Simulation summary

At the DFT-HSE06 level, polar orthorhombic (Pca21) ZrO2 with Ge on 12.5% of the cation sites, with the dopants filling adjacent cation planes in turn, normal to the polar phase's a axis (stress-free, Zr28Ge4O64 cell, single domain, axis 1 the long one and 3 along the polarization as counted from fluorite) (remark: not checked against measurements) shows an elastic stiffness C11 of 310 GPa, an elastic stiffness C22 of 377 GPa, an elastic stiffness C33 of 381 GPa, an elastic stiffness C23 of 135 GPa, an elastic stiffness C13 of 95 GPa and an elastic stiffness C12 of 131 GPa.